## Co2 Ge1 Ni2 Si3 (P1, no. 1), 2 + 2 superlattice
PBE results
average distance from Co to its 10 nearest neighbors: 2.499 Å

## Co1 Cu1 Ge2 Ni1 (Pm, no. 6), 2 + 2 superlattice
PBE results
remark: doubtful: the result may have an error that comes from the set-up or the analysis
average distance from Co to its 10 nearest neighbors: 2.495 Å
average distance from Ni to its 10 nearest neighbors: 2.501 Å